InGa2AlSb4 (space group R3m) by r2SCAN → cell volume per atom 30.6 Å³/atom